Calculated properties

When Co7 Fe8 Ni1 in P4/mmm, #123 (+1% biaxial strain in the (001) plane) is calculated with vdW-DF-cx, the DOS near E<sub>F</sub> (about ±0.4 eV) is 0.823 states/eV per atom, the near-E<sub>F</sub> spin polarization is -60.09 % and the max. atomic spin moment m<sub>s</sub> is 2.850 μB.

We ran DFT-PBE on Ba1 H2 Te2 Ti1 in Pmm2, #25 (+2.25% biaxial strain in the (100) plane) and found that its wavenumber of the lowest-lying optical phonon at the Brillouin zone centre (negative if imaginary) is 60.22 1/cm.

When chalcopyrite CGSe (-1% uniaxial strain along [001]) is calculated with PBEsol+D3(BJ), the E(ε) − E(0) is 0.336 meV per atom and the σ<sub>uniaxial</sub> (tensile > 0) is -0.490 GPa.

We ran DFT-r2SCAN on In1 Li1 in Pm-3m, #221 and found that its formation enthalpy is -0.36 eV/atom.